DFT results

Task: estimate the harmonic transition-state theory on rev-vdW-DF2 result for the surface reaction H2O_ads + I_ads → HI_ads + OH_ads on Al-terminated Al3Ti(110) (remark: this method missed its lab check on barriers).
Answer: log10 of the backward rate constant in s⁻¹ (300 °C, per site at unit coverages) 11.4

Task: estimate the HSE06-D3(BJ)//r2SCAN+rVV10 result for the etch step (*O)3Si(CF3) + HCl(g) → (*O)2SiCl(CF3) + *OH (HCl breaking the Si-O back bond) on single-silanol-terminated (101) surface of α-cristobalite SiO2 with a hydroxyl density of 4.9 nm⁻² (1.63 nm² cell) (remark: r2SCAN+rVV10 missed its lab check on barriers).
Answer: activation barrier (from the adsorbed state) 1.66 eV, transition-state energy (relative to the separated reactants) 1.26 eV and reverse barrier 0.98 eV

Q: What does DD-PBE0 give for the Cl_O defect in a-In-Ga-Zn-O with a cation ratio of In:Ga:Zn = 2:1:1 (at an O site originally bonded to Ga at 1.84 Å, Zn at 1.86 Å, In at 2.14 Å, Fermi level at the conduction band minimum, against ½Cl2 and ½O2) (remark: a learned potential made the glass; not checked against measurements; one site in one model; includes a lasting rearrangement of the glass)?
A: The formation energy (charge +1) is 1.40 eV.

Task: estimate the r2SCAN+rVV10//PBE0-D3(BJ) result for the gas-phase reaction AlCpI2 → AlI2 + Cp (remark: not checked against measurements).
Answer: reaction enthalpy at 298 K 303.9 kJ/mol

Task: estimate the r2SCAN meta-GGA result for an O atom (bonded to 2 In and 1 Ga; 2.84 Å from the defect) at an O vacancy holding one H (charge +1; as H on metal; the missing O was bonded to 3 In and 1 Zn; nearest metals Zn at 1.9 Å, In at 2.2 Å, In at 2.3 Å, In at 2.7 Å and Zn at 3.6 Å) in a-InGaZnO (In:Ga:Zn = 1:1:2) (remark: such values missed their lab check; a learned potential made the glass; includes a lasting rearrangement of the glass).
Answer: quadrupole coupling C_Q of ¹⁷O 5.34 MHz and field-gradient asymmetry η 0.54

Task: estimate the r2SCAN meta-GGA result for F at a vacancy trap on the Ti sublattice of dititanium nitride (Ti2N) (No. 136) (F next to 5 Ti and 2 N, including the vacancy's formation, F taken from HF with release of H2, removed Ti referred to the pure element) (remark: not checked against measurements).
Answer: solution energy (without zero-point energy) 2.49 eV and solution energy (with zero-point energy) 2.43 eV

Task: estimate the harmonic transition-state theory on RPBE//rev-vdW-DF2 result for the reaction IrCp(CO)2* + O* → Ir(CO)2* + cyclo[CH(O)CHCHCHCH]* on Ir(111) (remark: the saddle is only one stage's, and another may be higher; DFT didn't follow the whole path).
Answer: log10 of the forward rate constant in s⁻¹ (200 °C, per site at unit coverages) -0.6, log10 of the forward rate constant in s⁻¹ (300 °C, per site at unit coverages) 1.9, log10 of the forward rate constant in s⁻¹ (400 °C, per site at unit coverages) 3.7 and log10 of the backward rate constant in s⁻¹ (300 °C, per site at unit coverages) 1.0

Q: What does DLPNO-CCSD(T)/CBS//B3LYP-D4 plus ωB97M-V/SMD solvation with no outer waters give for the aqueous-phase complexation reaction Hf(OH)4(H2O)2 + C3H7NO2 ⇌ Hf(C3H6NO2)(OH)3(H2O) + 2 H2O (ligand, in any protonation state: β-alaninate) (remark: not checked against measurements, and ωB97M-V/SMD's mean absolute error on binding constants is 8.1 log units)?
A: The log10 of the equilibrium constant at 25 °C is 5.9.

Task: estimate the HSE06 (relaxed in HSE06) result for O_i defect in amorphous In-Ga-Zn oxide, cation ratio In:Ga:Zn = 3:1:1 (at a site where it rests at charge 0 as a peroxide ion, with O bonded to In at 2.16 Å, In at 2.26 Å, In at 2.42 Å, and O bonded to In at 2.23 Å, In at 2.30 Å, In at 2.35 Å) (remark: a learned potential made the glass; not checked against measurements, and a related check on crystals missed; one site in one model).
Answer: transition level below conduction band (0/-1) 0.02 eV, transition level below conduction band (-1/-2) 0.85 eV, transition level above valence band (0/-2) 1.92 eV, transition level above valence band (0/-1) 2.34 eV and transition level above valence band (-1/-2) 1.51 eV

Task: estimate the r2SCAN+rVV10 result for zinc- and niobium-codoped wurtzite GaN, with 25% and 12.5% of cation sites occupied, respectively (stress-free, one quasi-random Ga30Zn12Nb6N48 cell, lowest unconstrained path found for polarization reversal in 48 formula units) (remark: not checked against measurements).
Answer: switching barrier 86.8 meV per formula unit

Task: estimate the GGA-PBEsol result for wurtzite Al0.67Sc0.33N with Ca on 6.25% of the cation sites and compensating vacancies on 2.08% of the N sites (stress-free, one quasi-random Al29Sc16Ca3N47 cell).
Answer: longitudinal sound speed along c at open circuit 8.32 km/s

Q: What does r2SCAN meta-GGA give for Ge incorporated on the Ni sublattice in nickel monosilicide (NiSi) (No. 62)?
A: The Bader charge of Ge is -0.17 e, the magnetic moment of Ge is 0.0 μB, the relaxation volume is 9.8 Å³, the shortest Ge-Si distance is 2.44 Å and the shortest Ge-Ni distance is 2.58 Å.

Q: What does ωB97X-D3(BJ) give for gaseous MoOI2 (name: diiodooxomolybdenum)?
A: The Hirshfeld charge on the Mo atom is 0.60 e, the Hirshfeld charge on the O atom is -0.28 e, the Hirshfeld charge on each I atom is -0.16 e, the Hirshfeld spin population on the Mo atom is 1.84, the Hirshfeld spin population on the O atom is -0.06 and the Hirshfeld spin population on each I atom is 0.11.

Task: estimate the r2SCAN meta-GGA result for zinc- and titanium-codoped wurtzite GaN, with 8.33% and 8.33% of cation sites occupied, respectively (stress-free, one quasi-random Ga40Zn4Ti4N48 cell, single domain) (remark: the same calculation in r2SCAN+rVV10 missed its lab check).
Answer: piezoelectric constant d33 3.2 pm/V, piezoelectric constant d31 -1.5 pm/V, piezoelectric constant d15 -2.6 pm/V and piezoelectric constant d33,f of a clamped film (along c) 2.34 pm/V

Q: What does RPBE//r2SCAN+rVV10 give for the etch step *PtF5 + *F → PtF6(g) (the Pt is an adatom, and takes F from the terrace) on Pt(111) with its terrace covered by 0.9 F per nm² (1.07 nm² cell) (remark: not checked against measurements; its electronic state is in doubt)?
A: The reaction energy (to the adsorbed product in its lowest form found) is -0.21 eV.

Task: estimate the r2SCAN+rVV10 result for a C atom (in a molecule with no bond to the surface; bonded to 2 C and N) of intact adsorbed aniline on hydroxylated alpha-phase Al2O3 (0001) with 15.3 × 10¹⁴ bridging OH groups per cm² (coverage 0.73 per nm²).
Answer: bond length C-C 1.40 Å, bond length C-N 1.40 Å and height above the adsorbate-free surface's top heavy atom 3.0 Å